Computed values

Q: What does PBEsol give for ordered SrGe$_{0.25}$Si$_{0.75}$ (No. 25)?
A: The density of states within about 0.4 eV of the Fermi level is 0.416 states/eV per atom.